| formula | system | method | remark | length of the shortest rhodium–rhodium bond [Å] | longest Rh–Rh bond [Å] | bond length between surface Rh and adsorbate N [Å] | bond length between surface Rh and adsorbate Si [Å] |
|---|---|---|---|---|---|---|---|
| clean Rh(111) | surface Rh atom (bonded to 9 Rh, and to N and Si of the adsorbate; 0.1 Å above the adsorbate-free surface's top heavy atom) beside reacted SiMe3(NHSiMe3) (split into C4H13NSi2 (on Rh) and 2 × CH3 (on Rh)), coverage 1.01 per nm² | r2SCAN+rVV10 | other products may be lower | 2.64 | 2.81 | 2.22 | 2.63 |